{"compound": "AgAlSSe", "space_group": "Cc, monoclinic", "method": "HSE06", "computed smallest direct gap [eV]": 2.642}
{"compound": "SiGe₂N₄", "space_group": "I4̄2d, tetragonal", "system": "neutral Si-site vacancy, 28-atom cell", "method": "PBEsol", "net spin moment of the cell [μB]": 4, "largest spin moment on one atom [μB]": 0.475}
{"compound": "TiZr intermetallic", "system": "thin (100)-oriented layer, about 8 Å thick ({11-20} on the underlying hexagonal axes), with Nb for the outermost Ti", "method": "RPBE", "work function [eV]": 3.29}
{"compound": "tungsten molybdenum sulfide W₃MoS₈", "space_group": "Pmm2, orthorhombic", "system": "neutral S-site vacancy (site 4 of 4), 24-atom cell, from the pure elements", "method": "rev-vdW-DF2", "remark": "doubtful: it includes the strain energy of another functional's geometry", "formation energy [eV]": 3.43}